Calculated properties

| compound | space group | system | functional | remark | result |
|---|---|---|---|---|---|
| NH2/H-terminated Si(100)-(2×1) (one of each per dimer, all NH2 on the same side of the dimer row) | - | N atom (bonded to 2 C and Zr; accepting an H bond from N; one of 4 alike) of intact adsorbed Zr(NMe2)4, areal coverage of 0.85 per square nanometer | r2SCAN ΔSCF on r2SCAN+rVV10 geometries | its lab check passed, but had no case like this | EB(N 1s) (adsorbate-free surface E_vac = 0, calibrated to one experimental line) 401.56 eV |
| CNH2(ads) → CNH(ads) + H(ads) on Si-terminated Mo5Si3(110) | - | - | RPBE//rev-vdW-DF2 | - | forward barrier Ea,fwd, referenced to the adsorbed reactant 1.74 eV |
| Ru-Al compound RuAl | Pm-3m | site-exchange disorder, S = 0.75 on a scale from 0 (random) to 1 (ordered), ferromagnetic start, static atoms, directional average, majority and minority spin currents in parallel | PBEsol + Kubo-Greenwood | not checked against measurements; spin mixing could raise it | residual electrical resistivity 163 μΩ cm |
| shorted metal/AlN/metal structure ((0001)-oriented wurtzite film, Ru(0001) electrodes) | - | 8 cation planes thick, hcp Ru strained to fit the film, abrupt single-domain model, with 2/3 N added for each outermost cation at its top interface, polarized away from the top interface, planes counted from the interface that the polarization points away from | r2SCAN+rVV10 | not checked against measurements | Fermi-level density of states of cation layer 7 0.0046 per eV per cation; Fermi-level density of states of cation layer 8 0.013 per eV per cation |
| aqueous cleavage of the Si-C bond of SiF3-CH2F (a cluster model of a low-k film, as made or after a plasma) by water | - | pure water, 3 explicit water molecules added, associative alternative to the lowest pathway identified | ωB97M-V/SMD//B3LYP-D4 | this method missed its lab check; rough, as a constrained structure stands in for a saddle | ΔG‡ at 25 °C (maximum rise in G from the reactants or any prior minimum) 133.6 kJ/mol |
| bixbyite In2O3 | - | Mo(In)–Si(In) pair, charge +2, spin 1, on the In site with 6 O at a mean 2.19 Å and the In site with 6 O at a mean 2.19 Å, about C1 symmetry, nucleus: In with 6 O at 2.11 to 2.35 Å, 3.42 Å from the atom with the most spin | DD-PBE0 on HSE06 geometries | - | quadrupolar coupling constant CQ of ¹¹⁵In 218 MHz; atomic spin population (Voronoi partitioning) 0.007 electrons |
| HF attack with Si–N bond breaking at the SiF2-NH site of a SiF2NH(SiH2NH) ring cluster representing silicon nitride in aqueous medium | - | extra explicit waters: 3, etchant: 1 M, mechanism: associative | LC-ωPBE-D3(BJ)/SMD//B3LYP-D4 | this method missed its lab check; in ωB97M-V/SMD it lies below a neighboring minimum, so is no barrier from that side | ΔG(TS2, 2 H transfers) vs. separated reactants at 25 °C 14.4 kJ/mol; relative Gibbs energy of TS3 (Si-N scission, 25 °C, separated reactants = 0) -68.9 kJ/mol |
| Zr-substituted GaN (P63mc, Ga-site dopant fraction 1.39%, dopant density 6.1×10²⁰ cm⁻³) | - | periodic neutral impurities, r2SCAN lattice of the undoped host, spin-orbit coupling neglected | LAK on r2SCAN geometries | not checked against measurements | scattering potential of the dopant for conduction electrons (product of cell volume and r.m.s. matrix element, wave vector change 0.40 Å⁻¹, 0.65 eV from the band edge) 47 eV Å³ |
| BN | F-43m | B-site vanadium, M_tot = 1 μ_B at q = +1, M_tot = 2 μ_B at q = 0 | DD-r2SCAN | such values missed their lab check | vertical luminescence energy for conduction-band electron capture, initial defect charge +1 3.97 eV; vertical photoionization energy for electron emission from charge state 0 5.08 eV; vertical emission energy for radiative hole capture at charge state 0 1.60 eV; vertical optical ionization energy, hole to the valence band, initial charge state +1 2.71 eV |
| non-crystalline Ga2O3 | - | Ga atom (bonded to 4 O; to 5 O without the defect; 3.41 Å from the defect) at interstitial H (charge -1; as H on metal; nearest metals Ga at 1.6 Å, Ga at 1.9 Å, Ga at 2.9 Å, Ga at 3.0 Å and Ga at 3.4 Å) | HSE06 on r2SCAN geometries | such values missed their lab check; a learned potential made the glass; usually not the lowest form at this charge; includes a lasting rearrangement of the glass | ⁷¹Ga quadrupole coupling C_Q (eQV_zz/h) 17.5 MHz |
| reaction IrO(Cp)* → IrO* + (Cp)* on Ir(100) | - | - | optB88-vdW//rev-vdW-DF2 | the same calculation in rev-vdW-DF2 missed its lab check; an adsorbate's ring lies on the surface, and has nearly left its metal | forward barrier Ea,fwd, referenced to the adsorbed reactant 0.28 eV |
| gaseous SnMe2F2 | - | name: difluorodimethyltin | binary-encounter-Bethe (BEB) theory on G0W0 levels//ωB97X-D3(BJ) | not checked against measurements | electron-impact ionization rate constant (Maxwellian EEDF, Te = 2 eV) 1e-16 m³/s; electron-impact ionization rate constant (Maxwellian EEDF, Te = 3 eV) 1.2e-15 m³/s; electron-impact ionization rate constant (Maxwellian EEDF, Te = 5 eV) 1e-14 m³/s; electron-impact ionization rate constant (Maxwellian EEDF, Te = 10 eV) 6.7e-14 m³/s |
| rock-salt MgO | - | Al(Mg)–V(Mg) pair, charge +1, spin 1, about C2v symmetry, nucleus: Mg with 6 O at 2.05 to 2.14 Å, 2.14 Å from the atom with the most spin, mean of 4 alike | DD-PBE0 on HSE06 geometries | - | atomic spin population (Voronoi partitioning) -0.005 electrons |
| ruthenium silicide (RuSi) | Pm-3m | I(i) center, most stable configuration, I on the site of a displaced Si atom, 8 Ru and 7 Si neighboring I, host Si left off lattice positions, relative to I2 gas | RPBE on rescaled r2SCAN geometries | not checked against measurements; the small cell strains the interstitial, raising its energy | E_sol (no ZPE) 11.56 eV; dissolution energy with r2SCAN zero-point correction 11.59 eV |
| amorphous InGaZnO4 quenched at 270 K/ps | - | In atom (neighbours O at 2.09, 2.16, 2.21, 2.24 and 2.25 Å; H at 1.97 Å; nearest metal In at 3.19 Å; 1.97 Å from the defect) at an O vacancy with one H 3.7 Å away (charge 0; as H on metal; the missing O was bonded to 2 In and 1 Ga; the metals nearest to the vacant site are In at 2.0 Å, Zn at 2.2 Å, Zn at 2.6 Å, Zn at 2.7 Å and Ga at 2.9 Å) | HSE06 on r2SCAN geometries | a learned potential made the glass; it may ionize in a larger cell | s-projected atomic spin population (PAW sphere) 0.001 electrons; np↑ − np↓ within the atomic PAW sphere 0.003 electrons; net spin of d character in the atom's projector augmented-wave sphere 0.002 electrons |
| monoclinic HfO2 | P21/c | interstitial Ni, net spin 0 μB at charge +2 and 1 μB at charge +1 | r2SCAN | the host also self-traps holes; such barriers missed their lab check, and real ones can be far lower | height of the crossing point above the initial-state minimum in the configuration coordinate diagram, hole capture at q = +1 0.19 eV; Marcus-theory energy barrier to hole capture, initial charge +1 0.17 eV |
| α-AlF3(01-12) decorated with a single added AlF3 unit | - | reaction Al(OH)2* + F* → AlF(OH)2(g) at the added Al atom (originally bonded to 5 F), A = 1.92 nm² per surface cell | r2SCAN+rVV10 | not checked against measurements | ΔE_des of the etch product 4.24 eV |
| Au-Al compound AuAl2 | Fm-3m | La(Al) center | RPBE on r2SCAN geometries | not checked against measurements | heat of solution of lanthanum (references: bulk La and bulk Al) 1.58 eV |
| HBr on fluorinated m-ZrO2(001) (7.5 bridging F/nm²) | - | molecular adsorbate, areal density 0.93 nm⁻² | r2SCAN+rVV10 | at best metastable, as a reacted form is lower in r2SCAN+rVV10 | net QTAIM charge of the adsorbate 0.06 e; ΔE_vac on adsorption -0.34 eV |
| clean NiSi(010) surface (indexed in Pnma with b as the shortest axis) | - | I atom (bonded to Hf, and to Si of the surface) of intact adsorbed HfI4, areal coverage of 0.89 per square nanometer | r2SCAN on r2SCAN+rVV10 geometries | the thin slab distorts; the surface is metastable, as it has a lower form; partly dissociated, with a bond stretched by over 18%; at best metastable, as a reacted form is lower | I Bader charge (ground state) -0.46 e; QTAIM charge of I in the presence of the core hole, including the hole's charge -0.01 e; Bader electron gain ΔN of the adsorbate in response to core ionization (overestimates the transferred charge) 0.69 |
| pristine (0001) facet of Ru | - | ordered monolayer of the carboxylic acid C7H5F9O2 (R-COOH → RCOO* + ½ H2, R = 1H,1H,2H,2H-perfluorohexyl), molecules packed at 2.65 per nm², 1 to a cell | rev-vdW-DF2 | this kind of calculation missed its lab check | d_SAM (top uncoated-surface atom to top adsorbate atom, excl. H) 8.9 Å |
| w-AlN | - | Ga(Al)–V(Al) pair, charge 0, spin 3/2, about Cs symmetry, nucleus: Al with 4 N at 1.86 to 1.89 Å, 3.76 Å from the atom with the most spin, mean of 2 alike | DD-PBE0 on HSE06 geometries | - | ²⁷Al nuclear quadrupole coupling constant (NQCC) -2.56 MHz; atomic spin population (Voronoi partitioning) 0.000 electrons |
| decomposition of SiCl4* to SiCl3* + Cl* over silicon-terminated Mo3Si(110) with preadsorbed oxygen (16.3 atoms/nm²) | - | lateral cell area: 1.35 nm² | harmonic transition-state theory on optB88-vdW//rev-vdW-DF2 | the same calculation in rev-vdW-DF2 missed its lab check on clean surfaces' barriers; the barrier may be too high, as the path starts above the reactants' lowest state; the surface itself rearranges; counts from the reactant's rearranged layer; the top may be too high, as its layer is in a higher form than the reactant's; the search may have missed a lower arrangement of the layer; may include a further rebuilding of the surface; the barrier may be too low, as DFT didn't follow the whole path; a lower path may have been missed; may be too fast, as any rise to the separated fragments isn't counted | log10 of the reactive sticking probability at 300 °C, assuming no blocking by the layer -11.5 |
| α-GaN | - | Sc(Ga)–N(i) pair, charge 0, spin 1/2, about C1 symmetry, nucleus: Ga with 4 N at 1.84 to 1.93 Å, 1.84 Å from the atom with the most spin | PBEsol on HSE06 geometries | the isotropic part lacks core polarization | ⁶⁹Ga isotropic hyperfine coupling -53.5 MHz; b(⁶⁹Ga) (axial hf term, A∥ = a + 2b) 1.75 MHz |